At the a fit to the RPA's screening (on r²SCAN's bands) level, GaP shows a screening wave vector of 1.24 Å⁻¹.
According to a fit to the RPA's screening (on r²SCAN's bands), RbGeI3 (R3c) has a screening wave vector of 1.05 Å⁻¹.
According to a fit to the RPA's screening (on r²SCAN's bands), K2Ga2As2O7 (#164) has a screening wave vector of 1.31 Å⁻¹.
According to a fit to the RPA's screening (on r²SCAN's bands), Cs2PbI2Cl2 (#139) has a screening wave vector of 1.12 Å⁻¹.
At the a fit to the RPA's screening (on r²SCAN's bands) level, Sr2SnSe3S (#40) shows a screening wave vector of 1.20 Å⁻¹.
According to a fit to the RPA's screening (on r²SCAN's bands), KBaCl3 (#156) has a screening wave vector of 1.26 Å⁻¹.
According to a fit to the RPA's screening (on r²SCAN's bands), Al2WO6 (#162) has a screening wave vector of 1.47 Å⁻¹.
At the a fit to the RPA's screening (on r²SCAN's bands) level, KN3 (P4/mmm) shows a screening wave vector of 1.35 Å⁻¹.
According to a fit to the RPA's screening (on r²SCAN's bands), matlockite (PbClF) (#129) has a screening wave vector of 1.29 Å⁻¹.
According to a fit to the RPA's screening (on r²SCAN's bands), wurtzite MgTe (P63mc) has a screening wave vector of 1.09 Å⁻¹.
At the a fit to the RPA's screening (on r²SCAN's bands) level, NaAsSe2 (#9) shows a screening wave vector of 1.14 Å⁻¹.
According to a fit to the RPA's screening (on r²SCAN's bands), NaZnP (P4/nmm) has a screening wave vector of 1.20 Å⁻¹.
According to a fit to the RPA's screening (on r²SCAN's bands), Ba3AsBr3 (#10) has a screening wave vector of 1.15 Å⁻¹.
According to a fit to the RPA's screening (on r²SCAN's bands), Hf2TiGeO8 (#82) has a screening wave vector of 1.51 Å⁻¹.
According to a fit to the RPA's screening (on r²SCAN's bands), AlSbSe3 (#36) has a screening wave vector of 1.16 Å⁻¹.
At the a fit to the RPA's screening (on r²SCAN's bands) level, GaAlCl6 (#149) shows a screening wave vector of 1.31 Å⁻¹.